{"formula": "amorphous SiO2 with 4.1 OH per nm²", "case": "band of the rock of CH3 bonded to Si (the higher in wavenumber of 2 such; 2 modes per cell) at the reacting site after the step O-H* + SiMe3(OEt) → O-SiMe2(OEt)* + CH4, 1.5 nm² cell", "xc": "rev-vdW-DF2", "remark": "such values missed their lab check in r2SCAN+rVV10; one small patch, and a learned potential made the glass; the product may have lower forms", "intensity-weighted band centre (harmonic) [cm⁻¹]": 832}